DFT results

HSE06 run on LaNiRuGe₂ (I4̄m2), neutral Ru-on-Ge antisite, 25-atom cell finished: electronic DOS in a window of about ±0.4 eV centered on the Fermi energy = 0.437 states/eV per atom